Simulation summary

| formula | case | method | remark | result |
|---|---|---|---|---|
| elementary step Ni(PF₃)₄* → Ni(PF₃)₃* + PF₃* on NiSi(111) (Ni/Si termination) precovered with 3.9 CH₃ per nm² | lateral cell area: 1.54 nm² | optB88-vdW//rev-vdW-DF2 | the same calculation in rev-vdW-DF2 missed its lab check on clean surfaces' barriers; the barrier may be too high, as the path starts above the reactants' lowest state; the clean surface was searched harder than the layer | energy of the transition state less that on the clean surface, both relative to the gas 0.38 eV |
| reaction 5 Ti(C₆H₆)₂(g) + 6 Si₂Cl₆(g) → Ti₅Si₃(s) + 10 C₆H₆(g) + 9 SiCl₄(g) | - | ωB97M-V with measured sublimation enthalpies and rev-vdW-DF2's formation energy of the solid | this method missed its lab check | reaction enthalpy at 298 K -11.57 eV |